Calculated properties

Calculations on an O atom (bonded to 2 In and 2 Zn; 2.57 Å from the defect) at an O vacancy (charge 0; the missing O was bonded to 1 In, 2 Ga and 1 Zn; nearest metals Ga at 1.5 Å, Zn at 1.7 Å, Ga at 2.4 Å, In at 2.5 Å and In at 3.5 Å) in amorphous phase of InGaZnO4 (270 K/ps quench) with DFT-r2SCAN (remark: not checked against measurements; a learned potential made the glass; with the core hole its sign may differ) yield an initial-state O 1s binding-energy shift (relative to its element's mean in the defect-free film) of 0.33 eV and an initial-state O 1s binding-energy shift (relative to the same atom without the defect) of 0.11 eV.